With CCSD(T)//PBE0-D3(BJ), we obtain for the gas-phase reaction GaCp3 → GaCp2 + Cp (remark: not checked against measurements; a species has a lower, rearranged form) a DH_298 (bond dissociation enthalpy) of 257.9 kJ mol⁻¹.

Calculations on the gas-phase reaction TaCl4(acac) → TaCl3(acac) + Cl (acac: acetylacetonato) with ωB97M-V//PBE0-D3(BJ) yield a DH_298 (bond dissociation enthalpy) of 377.0 kJ mol⁻¹, a ΔG (298 K, 1 bar) of 336 kJ mol⁻¹, a ΔG (500 K, 1 bar) of 306 kJ mol⁻¹ and a ΔG (700 K, 1 bar) of 277 kJ mol⁻¹.

Calculations on the gas-phase reaction La(vinyl)Cl2 → LaCl2 + vinyl with PBE0-D3(BJ) (remark: not checked against measurements) yield a DH_298 (bond dissociation enthalpy) of 327.7 kJ mol⁻¹ and a reaction entropy ΔSr (298 K, 1 bar) of 163 J/(mol K).

With r2SCAN-D4//PBE0-D3(BJ), we obtain for the gas-phase reaction Si(nPr)(NMe2)3 → Si(NMe2)3 + nPr a DH_298 (bond dissociation enthalpy) of 333.1 kJ mol⁻¹.

With ωB97M(2)//PBE0-D3(BJ), we obtain for the gas-phase reaction SnMe3(NH2) → SnMe2(NH2) + Me a DH_298 (bond dissociation enthalpy) of 287.6 kJ mol⁻¹.

With ωB97M(2)//PBE0-D3(BJ), we obtain for the gas-phase reaction Cr(CO)5(NMe3) → Cr(CO)5 + NMe3 (remark: this method missed its lab check) a DH_298 (bond dissociation enthalpy) of 148.4 kJ mol⁻¹.

With CCSD(T)//PBE0-D3(BJ), we obtain for the gas-phase reaction BCl3(PH3) → BCl3 + PH3 a DH_298 (bond dissociation enthalpy) of 21.6 kJ mol⁻¹.

Calculations on the gas-phase reaction Ti(NMe2)3(NiPr2) → Ti(NMe2)3 + NiPr2 with PBE0-D3(BJ) (remark: not checked against measurements) yield a DH_298 (bond dissociation enthalpy) of 312.8 kJ mol⁻¹ and a reaction entropy ΔSr (298 K, 1 bar) of 213 J/(mol K).

Calculations on the gas-phase reaction MoO2F2 → MoOF2 + O with ωB97M-V//PBE0-D3(BJ) in PySCF (remark: not checked against measurements) yield a DH_298 (bond dissociation enthalpy) of 596.6 kJ mol⁻¹.

Calculations on the gas-phase reaction SiCl3Br → SiCl3 + Br with r2SCAN-D4//PBE0-D3(BJ) yield a DH_298 (bond dissociation enthalpy) of 368.6 kJ mol⁻¹.

Calculations on the gas-phase reaction SiH2Me2 → SiH2Me + Me with ωB97M-V//PBE0-D3(BJ) yield a DH_298 (bond dissociation enthalpy) of 383.7 kJ mol⁻¹, a ΔG (298 K, 1 bar) of 334 kJ mol⁻¹, a ΔG (500 K, 1 bar) of 300 kJ mol⁻¹ and a ΔG (700 K, 1 bar) of 267 kJ mol⁻¹.

Calculations on the gas-phase reaction GaF3(thf) → GaF3 + THF (thf: tetrahydrofuran) with ωB97M(2)//PBE0-D3(BJ) (remark: this method missed its lab check) yield a DH_298 (bond dissociation enthalpy) of 137.3 kJ mol⁻¹.

Calculations on the gas-phase reaction GeMe3(dmae) → GeMe3 + dmae (dmae: 2-dimethylaminoethoxo) with ωB97M-V//PBE0-D3(BJ) (remark: not checked against measurements) yield a DH_298 (bond dissociation enthalpy) of 388.8 kJ mol⁻¹, a ΔG (298 K, 1 bar) of 330 kJ mol⁻¹, a ΔG (500 K, 1 bar) of 288 kJ mol⁻¹ and a ΔG (700 K, 1 bar) of 247 kJ mol⁻¹.

With ωB97M(2)//PBE0-D3(BJ), we obtain for the gas-phase reaction NbCl5(NCMe) → NbCl5 + MeCN (NCMe: acetonitrile) (remark: not checked against measurements) a DH_298 (bond dissociation enthalpy) of 73.4 kJ mol⁻¹.

Calculations on the gas-phase reaction Ni(nacnac)2 → Ni(nacnac) + nacnac (nacnac: N,N'-dimethyl-2,4-pentanediiminato) with r2SCAN-D4//PBE0-D3(BJ) (remark: not checked against measurements) yield a DH_298 (bond dissociation enthalpy) of 363.4 kJ mol⁻¹.

With r2SCAN-D4//PBE0-D3(BJ), we obtain for the gas-phase reaction HfCpBr3 → HfCpBr2 + Br (remark: not checked against measurements) a DH_298 (bond dissociation enthalpy) of 416.8 kJ mol⁻¹.